DFT results

We ran HSE on Mgᵢ diffusion in polar orthorhombic HfO₂ (+2 charge state) (remark: this method missed its lab check) and found that its migration barrier (along [0 0 1]) is 2.41 eV.
When interstitial N in orthorhombic ZnGeN2 (Pna21) (in equilibrium with the phases into which the crystal would decompose) is calculated with r2SCAN with HSE06 band edges, the formation energy with Fermi level at valence band top (charge +3) is 3.09 eV, the formation energy with Fermi level at valence band top (charge +2) is 2.59 eV, the formation energy with Fermi level at valence band top (charge +1) is 3.53 eV, the formation energy with Fermi level at valence band top (charge 0) is 5.17 eV and the formation energy with Fermi level at valence band top (charge -1) is 7.91 eV.
When Li on Ca's site in Ca4LaO(BO3)3 (Cm) (site 4b at 0.13 0.32 0.34, in the growth that favours it most) is calculated with r2SCAN with HSE06 band edges (remark: further charges may be stable), the formation energy with Fermi level at valence band top (charge 0) is 1.49 eV and the formation energy with Fermi level at valence band top (charge -1) is 2.87 eV.
When a chemically disordered alloy of Mo₀.₅W₀.₅Se₂ (P6₃/mmc, #194) is calculated with r2SCAN+rVV10, the mean nearest neighbour distances (Mo–Se) is 2.53 Å and the mean nearest neighbour distances (W–Se) is 2.53 Å.
We ran r2SCAN+rVV10 with HSE06 band edges on carbon substituting for arsenic in BaGa₂As₂ (P2₁/c, #14) (4e site at (0.24, 0.68, 0.05), most favorable growth conditions for the defect) (remark: further charges may be stable) and found that its formation energy with Fermi level in mid gap is 2.15 eV.
When a chemically disordered alloy of VMo₀.₂₅P₀.₇₅O₅ (P4/n, #85) is calculated with r2SCAN+U+rVV10, the mean sizes of spin moments in atomic spheres (V) is 0.18 μB.
We ran r2SCAN with HSE06 band edges on an oxygen vacancy in YNbO₄ (C2/m, #12) (4i, frac. coords. 0.13 0 0.97, growth conditions minimizing the defect's E_form) (remark: further charges may be stable; By its imaginary polar vibration the perfect crystal would distort at 0 K, and these numbers are for the undistorted form) and found that its formation energy with Fermi level at valence band top (charge +2) is -4.96 eV, its formation energy with Fermi level at valence band top (charge +1) is -0.92 eV and its formation energy with Fermi level at valence band top (charge 0) is 3.15 eV.
When a self-trapped electron in GaAl4P5 (Imm2) is calculated with r²SCAN (remark: no self-trapped carrier was found), the trapping energy is 0.00 eV.
We ran r2SCAN with HSE06 band edges on a rhodium vacancy in Hf₂RhIrAs₂ (Pm, #6) (Wyckoff site 1a, x = 0.19, y = 0, z = 0.56) and found that its transition level above valence band (+1/0) is 0.56 eV and its transition level below conduction band (+1/0) is 0.00 eV.
We ran r²SCAN on the (010) face of Y₇Pt₂Se₂ (Imm2, #44) (top layer YSe₂, then Y) and found that its work function is 3.2 eV.
When nitrogen substituting for oxygen adjacent to an oxygen vacancy in rhombohedral LaAlO₃ (R3̄c, #167) is calculated with r²SCAN (remark: N_O–v_O(+6) may not be converged), the binding energy (positive if they attract) (N_O(+4) + v_O(+2) → N_O–v_O(+6)) is -0.93 eV.
When the (101) face of LaMg₄Co (Pmma, #51) (top layer Mg, then La) is calculated with r²SCAN, the work function is 3.4 eV.
When nitrogen substituting for oxygen in C₁₈H₁₂Lu₂O₁₄ (P1̄, #2) (Wyckoff position 2i (0.03, 0.54, 0.62)) is calculated with HSE, the transition level above valence band (0/-1) is 2.74 eV and the transition level below conduction band (0/-1) is 1.59 eV.
We ran r2SCAN+rVV10 with HSE06 band edges on arsenic substituting for selenium in epsilon-GaSe (2i site at (2/3, 1/3, 0.15)) and found that its transition level above valence band (0/-1) is 0.06 eV and its transition level below conduction band (0/-1) is 1.78 eV.
We ran r2SCAN+rVV10 with HSE06 band edges on a tungsten antisite on the molybdenum site in W₂MoSe₆ (P6̄m2, #187) (optimal growth conditions for forming the defect) and found that its formation energy with Fermi level at valence band top (charge 0) is 0.01 eV.
We ran r2SCAN with HSE06 band edges on a germanium vacancy in Cu₂HgGeSe₂S₂ (C2, #5) and found that its unpaired electrons (charge +2) is 0.00, its unpaired electrons (charge 0) is 0.00 and its unpaired electrons (charge -1) is 1.
When a neutral Hf vacancy in HfTiN2 (I41/amd) (Hf-rich) is calculated with r²SCAN, the formation energy is 2.3 eV.
We ran HSE on silicon substituting for gallium adjacent to a gallium vacancy in InGaZnO₄ (P2/m, #10) (ordered alloy phase) (remark: Si_Ga–v_Ga can rearrange into a lower defect; shallow levels aren't counted) and found that its lowest stable charge is -2 e.
When the (100) surface of C8H6Br2Cl2CuN4 (P21/c) (ending in Br over Cl, from the bulk band edges) is calculated with HSE, the ionization potential is 7.1 eV.
When a chlorine self-interstitial in beta-ThCl₄ is calculated with HSE, the transition level above valence band (+1/-1) is 1.13 eV and the transition level below conduction band (+1/-1) is 4.19 eV.
We ran r²SCAN on a neutral Bi vacancy in rhombohedral BiAlO3 (R3c) (Bi-rich) and found that its formation energy is 6.5 eV.
When phosphorus substituting for sulfur in PbFCl-type NdSF is calculated with r2SCAN with HSE06 band edges, the emission width at 300 K (hole capture at charge -1) is 0.42 eV.
We ran r2SCAN+rVV10 on a neutral scandium vacancy in Sc₄Sb₃Te (Cmmm, #65) (Wyckoff position 4g (0.26, 0, 0), Sc-rich limit) and found that its unrelaxed formation energy is 2.28 eV and its change of net moment is 0.0 μB.
We ran r2SCAN with HSE06 band edges on N on S's site in MgZnS2 (P-4m2) and found that its transition level above valence band (0/-1) is 0.94 eV and its transition level below conduction band (0/-1) is 2.87 eV.
When the (001) face of YbAg₂ (I4/mmm, #139) (top layer Ag, then Yb) is calculated with r²SCAN, the tensile surface stress averaged over directions is 0.7 N/m.
We ran r2SCAN with HSE06 band edges on N on O's site in β-TaON (P21/c) (in the growth that favours it most) (remark: further charges may be stable) and found that its formation energy with Fermi level in mid gap is 1.42 eV.
When chromium substituting for magnesium in MgZn₇Se₈ (F4̄3m, #216) is calculated with r2SCAN with HSE06 band edges, the zero phonon line (electron capture at charge +1) is 1.55 eV, the relaxation energy (electron capture at charge +1) is 0.27 eV, the mean phonon energy (electron capture at charge +1) is 24 meV, the lower bound on the Huang Rhys factor (electron capture at charge +1) is 11.5, the classical barrier to nonradiative capture (electron capture at charge +1) is 1.51 eV and the emission peak if radiative (electron capture at charge +1) is 1.28 eV.
We ran r²SCAN on a self-trapped electron in V2WO8 (Cm) and found that its trapping energy is 0.15 eV, its level below conduction band is 0.70 eV and its distortion energy is 0.55 eV.
When a nitrogen vacancy in C₆H₇N₃O₃ (P2₁2₁2₁, #19) (Wyckoff site 4a, x = 0.19, y = 0.93, z = 0.87) is calculated with r2SCAN+rVV10 with HSE06 band edges (remark: Its formation energy is below zero at every Fermi level, so either the crystal takes up this defect in bulk, or a competing phase that would limit it isn't listed), the zero phonon line (hole capture at charge -1) is 3.73 eV, the relaxation energy (hole capture at charge -1) is 1.37 eV, the emission peak if radiative (hole capture at charge -1) is 2.36 eV and the emission width at 300 K (hole capture at charge -1) is 0.73 eV.
When nitrogen substituting for tellurium in BaYCuTe₂Se (Cmcm, #63) is calculated with r2SCAN+rVV10 with HSE06 band edges (remark: further charges may be stable), the emission width at 300 K (electron capture at charge 0) is 0.32 eV.
When the (0001) face of CaNi₃ (R3̄m, #166) (top layer a half-occupied layer of Ni, then Ca) is calculated with r²SCAN, the tensile surface stress averaged over directions is 2.6 N/m.
When the (310) face of SrCu₄Sn₂ (I4/mcm, #140) (top layer Cu, then Sn) is calculated with r²SCAN, the outer atoms move out from slab middle (Cu) is -0.25 Å.